DFT results

When a vacant O site near the interface of SiO₂ on the (001) surface of Si₀.₇₅Ge₀.₂₅ strained to Si (2.0 Å into the amorphous SiO2 from interface 1, total charge 0, reaction: Si-Si + HCl → Si-Cl + H-Si) is calculated with r²SCAN (remark: one path at one site in one model; may include a change elsewhere in the stack; not checked against measurements), the relative energy of the initial state (zero: separated neutral site and HCl gas molecule) is 0.70 eV, the ΔETS vs. neutral site + HCl(g) is 1.63 eV and the relative energy of the final state (zero: separated neutral site and HCl gas molecule) is -0.64 eV.
When a free-standing (201) film of 8 cation layers cut from antipolar orthorhombic (Pbca) Hf0.5Zr0.5O2 (indexed on a 10.0 × 5.2 × 5.1 Å cell, Hf and Zr in alternate planes, with 3 H2O taken up on each face per 75 Å² cell) is calculated with r2SCAN+rVV10 (remark: not checked against measurements), the relative energy (references: bulk monoclinic P21/c and free H₂O, 0 K) is 219.1 meV per cation and the polymorph energy of the bulk from which the slab was cut, measured from the monoclinic (P21/c) bulk is 21.6 meV per cation.
When a Ta atom (bonded to 4 N, and to Mo of the surface) of intact adsorbed Ta(NtBu)(NEt2)3 on clean Mo(110) surface (adsorption density 0.65 nm⁻²) is calculated with RPBE ΔSCF on r2SCAN+rVV10 geometries (remark: not checked against measurements; less sure for a transition metal in a compound), the core-level Ta 4f7/2 binding-energy shift (relative to Ta bonded to 4 N in gaseous Ta(NtBu)(NEt2)3, after adding the adsorbate-free surface's work function) is -0.79 eV.
When the surface reaction CH₃CH₂OH* → CH₃CH₂O* + H* over Ru(0001) at a Me-amd coverage of 3.1 per nm² (1.59 nm² cell, Me-amd: N,N'-dimethylacetamidinate) is calculated with harmonic transition-state theory on rev-vdW-DF2 (remark: this method missed its lab check on clean surfaces' barriers; any barrier to entering the layer is left out), the log10 of the reactive sticking probability at 300 °C, assuming no blocking by the layer is -5.4.
We ran PBEsol + Landauer transport on Mn-for-Co substitution at the Σ3 (112)[1-10] STGB of fluorite-structured CoSi₂ (boundary loaded with 2.89 solute atoms per nm²) (remark: the same calculation in r2SCAN missed its lab check on pure metals' clean boundaries; the solute changed the boundary's structure; what a magnetic solute adds depends strongly on the functional; may not be converged) and found that its solute-induced increase in specific grain boundary resistance is 0.56 fΩ m², its resistance-area product is 2.17 fΩ m², its mean electron reflection probability is 63.9 % and its Landauer conductance per unit area is 0.2950 ×10¹⁵ S/m².
When intergranular diffusion of oxygen along the Σ5(210)[001] symmetrical tilt boundary of bcc niobium is calculated with PBEsol (remark: the same calculation in r2SCAN missed its lab check), the segregation energy relative to the most stable site in bulk Nb (negative = favourable) is -0.47 eV.
When NaCl-type AlN with 4.17% Li and 8.33% Hf substitution on the cation sublattice (zero external stress, random alloy modelled by one Al₄₂Hf₄Li₂N₄₈ SQS) is calculated with r2SCAN+rVV10, the mean net Bader charge of Al is 2.54 e, the mean net Bader charge of Li is 0.88 e, the mean net Bader charge of Hf is 2.40 e and the mean net Bader charge of N is -2.46 e.
When the band of the Hf-O stretch of OH bonded to Hf (mixed with the motion of the slab's own bonds; torsion of OH bonded to Hf; one mode per cell) at the reacting site before the step O-H* + ZrCl4 → O-ZrCl3* + HCl on hydroxyl-terminated monoclinic HfO₂(-111) with 2.3 terminal and 2.3 bridged OH per nm² (in-plane cell area of 1.3 nm²) is calculated with r2SCAN+rVV10 (remark: such values missed their lab check in r2SCAN+rVV10; less sure, as it couples to atoms that were held), the harmonic normal-mode frequency is 539 1/cm.
When Be on Ga's site in beta-Ga2O3 [C2/m] (tetrahedral Ga site, charge +1, no free-carrier scattering, averaged over directions) is calculated with HSE06 (partly with r2SCAN force constants) + T-matrix and Boltzmann transport (remark: the same calculation in r2SCAN missed its lab check on dopants that give free carriers; the defect's scattering is probably a little low), the n_defect for a 10% reduction in κL at 300 K is 3.6e+19 cm^-3 and the n_defect for a 50% reduction in κL at 300 K is 5.8e+20 cm^-3.
We ran r²SCAN on an In atom (bonded to 5 O; 2.50 Å from the defect) at interstitial H (charge -1; as a hydroxyl; nearest metals Ga at 2.3 Å, In at 2.5 Å, In at 2.5 Å, In at 2.8 Å and Ga at 3.1 Å) in amorphous ternary oxide containing indium and gallium in a mole ratio of 1 to 2 (remark: such values missed their lab check, which had only other elements; a learned potential made the glass; metals trap two of the electrons, and in HSE06 such forms are almost never as stable as charge +1; includes a lasting rearrangement of the glass) and found that its QCC C_Q for In-115 is 214 MHz and its asymmetry parameter of the nuclear quadrupole interaction is 0.62.
When W_6/C54-TiSi₂(001) (bare) (not reacted with the substrate) is calculated with r2SCAN+rVV10 (remark: this method missed its lab check; rests on an intact structure that is metastable against reacting with the surface; the thin slab distorts; the surface is metastable, as it has a lower form), the heaped or upright minus flat-lying energy difference is -0.19 eV.
We ran r²SCAN on Li/P co-substituted AlN in the layered hexagonal phase, kept flat, with cation-site fractions of 16.7% and 16.7%, respectively (zero external stress, random alloy modelled by one Al₃₂Li₈P₈N₄₈ SQS) (remark: not checked against measurements) and found that its lattice constant a is 3.280 angstrom and its c-axis lattice parameter is 4.110 angstrom.
We ran HSE06 on a Cl-on-S substitution next to an O-on-S substitution in 2H-MoS₂ (2H polytype, at the measured lattice, charge +1, C3v symmetry, local vibrational mode: the 2nd highest of 3, 2-fold degenerate) and found that its mode frequency (harmonic) is 515 1/cm.
When a surface Cu atom (bonded to 9 Cu, and to O of the adsorbate; 0.1 Å above the adsorbate-free surface's top heavy atom) beside intact adsorbed 2,2,6,6-tetramethyl-3,5-heptanedione (enol) on clean Cu(111) surface (adsorption density 0.67 nm⁻²) is calculated with r2SCAN on r2SCAN+rVV10 geometries, the ground-state partial charge on Cu from Bader analysis is 0.12 e and the Bader charge of Cu with the core hole (hole charge included) is 0.61 e.
When GaP [F-43m] ((111)[1-10] shear loading, all other σij = 0) is calculated with r²SCAN, the Cauchy shear stress at 1.4% shear strain is 0.67 GPa, the Cauchy shear stress at 3.5% shear strain is 1.67 GPa, the Cauchy shear stress at 7% shear strain is 3.28 GPa, the Cauchy shear stress at 10.5% shear strain is 4.77 GPa, the Cauchy shear stress at 14% shear strain is 6.10 GPa and the Cauchy shear stress at 17.5% shear strain is 7.27 GPa.
We ran HSE06-D3(BJ)//r2SCAN+rVV10 on the reaction O-H* + SiMe4 → O-SiMe3* + CH4 (first ligand exchange) on hydroxylated α-Al₂O₃(0001), with 15.3 bridging OH per nm² (in-plane supercell area of 1.37 nm²) (remark: r2SCAN+rVV10 missed its lab check on barriers) and found that its forward barrier from the adsorbed state is 2.37 eV, its relative energy of the TS (separated reactants = 0) is 1.84 eV, its E(TS) − E(adsorbed products) is 1.70 eV and its overall Ea (max. rise from any state to a later state, incl. desorption) is 2.37 eV.
When an O atom (bonded to 4 Zn; 3.27 Å from the defect) at an O vacancy (charge 0; the missing O was bonded to 4 Zn; nearest metals Zn at 1.7 Å, Zn at 1.8 Å, Zn at 1.9 Å, Zn at 2.1 Å and Zn at 3.2 Å) in amorphous ternary oxide containing indium and zinc in a mole ratio of 1 to 5 is calculated with LAK on r2SCAN geometries (remark: such values missed their lab check; a learned potential made the glass; it may ionize in a larger cell; the sign means little, as η is near 1), the ¹⁷O C_Q is -1.83 MHz.
We ran PBE0-D3(BJ)//ωB97X-D3(BJ) on the gas-phase RhCl(CO)₂···Ga(CH₃)₃ adduct formed prior to ligand exchange to Rh(CH₃)(CO)₂ and Ga(CH₃)₂Cl (singlet state) (remark: not checked against measurements) and found that its enthalpy minus the summed enthalpies of the isolated reactants, all at 298 K is -116.5 kJ/mol.
We ran HSE06 on a F-on-N substitution next to a Mn-on-Ga substitution in GaN (charge -1, spin 5/2, about C1 symmetry, nucleus: F with 2 Ga at 1.88 to 2.13 Å and 1 Mn at 2.09 Å, part of the defect, 2.09 Å from the atom with the most spin) (remark: in a test radical the isotropic part was over 25% off the all-electron value) and found that its isotropic ¹⁹F hyperfine coupling constant is 84.6 MHz and its axial component b of the fluorine-19 hyperfine interaction (A∥ = a_iso + 2b) is 9.33 MHz.
When the aqueous cleavage of the Si-O bond of Si(OH)3-OH by OH⁻ (1 further explicit water, etchant at 1 mol/L, associative path) is calculated with B3LYP-D4/C-PCM (remark: this method missed its lab check; with so few waters the barrier may be far off), the ΔG at 25 °C from the lower to the upper of the two points defining the ωB97M-V barrier is 61.8 kJ/mol.
We ran RPBE//rev-vdW-DF2 on the splitting of surface-bound Ta(NH₂)Br₅ into surface-bound TaBr₅ and NH₂ on the nitrogen-terminated (10-11) face of the epsilon phase of TaN (remark: the path may rise further; only an estimate, as no saddle converged; a reactant or product has no intact minimum; further bonds break past the saddle) and found that its activation energy from the adsorbed reactant is 0.62 eV.
We ran DD-PBE0 on O vacancy in amorphous In–Ga–O with a cation ratio In:Ga of 3:1 (N = 180 atoms, sample 6, EF − E_CBM = 0, with respect to ½O₂) (remark: a learned potential made the glass; not checked against measurements; corrected for the glass's own relaxation) and found that its E_f + Em (lowest formation energy, long-range migration barrier), q = +2 is 3.34 eV.
When Co(Me-amd)2 adsorbed on Co/Si-terminated CoSi(100) precovered with 14.1 Si per nm² (1.56 nm² cell, Me-amd: N,N'-dimethylacetamidinate) is calculated with optB88-vdW//rev-vdW-DF2 (remark: the same calculation in rev-vdW-DF2 missed its lab check on clean surfaces; the surface itself rearranges; the clean surface was searched harder than the layer), the change in adsorbate binding energy from the clean surface (positive = weakened, negative = strengthened) is 0.71 eV.
We ran r2SCAN on HSE06 geometries on a Cl-on-C substitution next to a P-on-C substitution in 4H-SiC (4H polytype, charge -1, spin 1/2, on the hexagonal site of C and the quasi-cubic site of C, about C1 symmetry, nucleus: Si with 3 C at 1.83 to 1.84 Å and 1 Cl at 2.38 Å, with the most spin) (remark: probably depends on the cell's size; the isotropic part lacks core polarization) and found that its isotropic HFCC of ²⁹Si is -79.7 MHz and its axial spin-dipolar term b of the ²⁹Si A-tensor (A∥ = a_iso + 2b) is -36.4 MHz.